Computed values

Crystal; Symmetry; System; Theory; Remark; Result; lab value
diamond cubic silicon; Fd-3m, cubic; -; GGA-PBE; -; lattice constant a 5.469 Å; a = 5.431 Å (diamond cubic, 300 K)
Sb2SSeI2; Pmc21, orthorhombic; two-dimensional (2D) nanosheet, N = 2 layers; PBE+D3(BJ); -; cleavage energy 0.56 J/m2; -
ZrNb3C4; R-3m, rhombohedral; -; PET-OMAD-S (machine-learned potential); -; volume 11.4 Å³/atom; -
Cd3ZnTe2Se2; Cmm2, orthorhombic; -; GLLB-SC; -; hole mass (harmonic mean over directions) 0.228 m_e; -
HfZrSe4; P2/c; sheet, 1 layer; rev-vdW-DF2; -; ionization energy 5.71 eV; -
Ta2AsP; Imm2, orthorhombic; -; LDA; -; density of states within about 0.2 eV of the Fermi level 0.144 states/eV per atom; -
Cd4S2SeTe; Cm, monoclinic; -; r²SCAN; -; shortest distance between two atoms 2.561 Å; -
TaCu; R-3m, rhombohedral; -; GGA-PBE; -; "density of states within about 0.2 eV of the Fermi level 0.758 states/eV per atom; mean Fermi velocity 5.450 10⁵ m/s"; -
Ni2SeTe; P4mm, tetragonal; two-dimensional (2D) nanosheet, N = 2 layers; LDA; doubtful; work function 5.08 eV; -
ScInSi2O7; C2, monoclinic; neutral Si monovacancy, supercell size: 33 atoms; r²SCAN; -; "net spin moment of the cell 4 μB; largest spin moment on one atom 1.000 μB"; -
Bi2Sb2Se3Te3; Cm, monoclinic; two-dimensional (2D) nanosheet, thickness 1 layer; SevenNet-l3i5+D3(BJ) (machine-learned potential); -; energy of formation -0.19 eV/atom; -
Ge2SiN4; P21/m, monoclinic; -; GGA-PBE; -; volume 12.0 Å³/atom; -
MgHgZn3S5; Cm; neutral S vacancy (next to 4 Zn), 30-atom cell, from the pure elements; GGA-PBEsol; -; defect formation energy 3.70 eV; -
InGaAlP3; P3m1; neutral P-on-Al antisite, 24-atom cell; SCAN; -; theoretical gap between filled and empty levels 0.000 eV; -
AlIn3P4; P-43m; neutral Al vacancy, 32-atom cell; GGA-PBE; -; "mean outward shift of the defect site's first shell of neighbours -0.065 Å; largest shift of a host atom 0.065 Å"; -
KCaCO3F; P-6m2; (11-20) surface, 5.2 Å film; GGA-PBE; -; surface energy 0.40 J/m2; -
In2AlP3(10-10) surface; P-3m1, trigonal; 9.9 Å thick layer; r²SCAN; -; density of states within about 0.2 eV of the Fermi level 0.206 states/eV per atom; -
LaCu2InO4; C2/m, monoclinic; -; r²SCAN; -; "shear modulus (Hill average) 27.27 GPa; Young's modulus (Hill average) 76.02 GPa; Poisson's ratio (Hill average) 0.394; longitudinal speed of sound in a polycrystal 5.176 km/s; transverse speed of sound in a polycrystal 2.167 km/s"; -
MgHgSe2(11-20) surface; P3m1, trigonal; 6.4 Å thick layer; WC; -; surface energy 0.36 J/m2; -
Sc2AlN3(001) surface; Immm, orthorhombic; 9.2 Å thick layer; GGA-PBEsol; -; theoretical smallest direct gap 0.893 eV; -
H4MnO2Cl2; C2/m, monoclinic; Br-for-Cl substitution, 1/8 substitution; revTPSS; not the ground state; "theoretical widest gap near the Fermi level 2.160 eV; theoretical gap between filled and empty levels 2.160 eV"; -
Mo3ReS8; -; sheet; GGA-PBE; -; energy of formation -0.73 eV/atom; -
ZnSnO3; C2/m; (100) surface, 19.0 Å film; GGA-PBE; -; surface energy 0.60 J/m2; -
GeSi3; R3m, rhombohedral; -; GGA-PBEsol; -; "lattice constant a 3.888 Å; lattice constant c 19.04 Å"; -
HfZrN2; P-3m1, trigonal; neutral Hf monovacancy (site 1 of 2), supercell size: 36 atoms; GGA-PBEsol; -; "mean outward shift of the defect site's first shell of neighbours 0.090 Å; largest shift of a host atom 0.095 Å"; -
SnSiGe2; Pmm2, orthorhombic; neutral Ge monovacancy (next to 2 Ge and 2 Sn), relative to the pure elements, supercell of 32 atoms; GGA-PBE; doubtful; defect formation energy 1.41 eV; -
MgZnW2O8; P2, monoclinic; P-for-O substitution (site 4 of 4), 1/16 substitution; GGA-PBE; -; "theoretical widest gap near the Fermi level 0.871 eV; theoretical gap between filled and empty levels 0.451 eV"; -
cubic perovskite cesium cadmium fluoride; -; -; PW91; -; volume 18.7 Å³/atom; -
LaRhSi3; I4mm; (100) surface, 8.5 Å film; r²SCAN; doubtful: the k-mesh, or the interpolation on it, may be too coarse; density of states within about 0.2 eV of the Fermi level 0.417 states/eV per atom; -
Ge2IBr3; -; two-dimensional (2D) nanosheet; r²SCAN; -; electron affinity 3.89 eV; -
ZrSiC2(10-10) surface; P63mc, hexagonal; 5.7 Å thick layer; GGA-PBEsol; -; ionization energy 3.03 eV; -
GaAl2P3; -; (010) surface slab, ~12 Å thick ({110} of the parent cubic lattice), outermost P replaced by N; HSE06@PBE; -; theoretical smallest direct gap 1.498 eV; -